First-principles data

At the PBE level, the (10-10) surface of AuCuSn2 in P-3m1 (14.7 Å film) shows an electron work function of 4.24 eV. According to PBE, the (11-20) surface of Zr4AlPb in P-6m2 (10.0 Å film) has an electron work function of 3.75 eV.